Computed values

- monoclinic hafnium dioxide (P2_1/c), F_i-F_O associate, charge -1, spin 1/2, on the O site with 3 Hf at a mean 2.08 Å, about C1 symmetry, nucleus: Hf with 7 O at 2.07 to 2.30 Å, 3.27 Å from the atom with the most spin: HSE06 (remark: hardly checked against measurements for such a metal; the orbital term is left out, and may be large; the isotropic part lacks core polarization) hafnium-177 hyperfine interaction tensor eigenvalue closest to zero -5.68 MHz, intermediate-magnitude principal value of the ¹⁷⁷Hf hyperfine tensor -19.0 MHz, principal component of A(¹⁷⁷Hf) with the largest absolute value -23.1 MHz